First-principles data

[PBEsol] volume diffusion of Ag in fcc Ir (remark: the same calculation in r2SCAN missed its lab check): migration barrier of the Ag_Ir–V_Ir complex = 2.72 eV